Simulation summary

## Hf1 Se8 Sn3 (P-3m1), (0001) plane strained biaxially by -3.6%
PBE+D3(BJ) results
volume: 24 Å³ per atom

## Al1 Ga3 N8 Sb4 (P3m1)
DFT-PBEsol results
volume: 15 Å³ per atom